Calculated properties

Formula  Symmetry  Case  Functional  Remark  Result
MoReS2Te2  -  sheet, -2.4% uniaxial strain along a shortest lattice vector  PBEsol  doubtful  work function 3.78 eV
BaSrZr2O6  Cmmm  -  PBE0  -  calculated minimum vertical band gap 5.716 eV